DFT results

[vdW-DF2] Al10Cu4Ru (I4/mmm, #139): electronic DOS in a window of about ±0.4 eV centered on the Fermi energy = 0.371 states/eV per atom
[DFT-r2SCAN] Rh5Ni2 (I4/mmm), neutral Ni-on-Rh antisite (site 3 of 3), 35-atom cell: electronic DOS in a window of about ±0.4 eV centered on the Fermi energy = 1.282 states/eV per atom, spin polarisation in the vicinity of the Fermi level = -18.27 %, net magnetic moment of the simulation cell (spin only) = 16.45 μB, maximum local spin moment = 0.934 μB
[r2SCAN+D3(BJ)] NbSe2 (P63/mmc), As substituting for Nb (site 1 of 2), 1 in 12: electronic DOS in a window of about ±0.4 eV centered on the Fermi energy = 0.594 states/eV per atom
[DFT-r2SCAN] ordered ScCu2Ga1.5Al0.5 (P-4m2, #115), Ge_Al, 1/4 substitution: electronic DOS in a window of about ±0.4 eV centered on the Fermi energy = 0.457 states/eV per atom
[DFT-r2SCAN] As3Hg4K (P4/mmm, #123): electronic DOS in a window of about ±0.4 eV centered on the Fermi energy = 0.305 states/eV per atom
[PBEsol+SOC] CoAs2O6 (P-31m) (remark: not the ground state): net magnetic moment μ = 0.3 μ_B/atom
[r2SCAN+SOC] GaGeLaZn2(010) (Imm2, #44), 6.4 Å slab: work function Φ = 4.0 eV
[HISS] HfZrCuSi4 (Cmcm), (001) surface, 3.7 Å film (remark: doubtful: it includes the strain energy of another functional's geometry): surface formation energy = 1.7 J m-2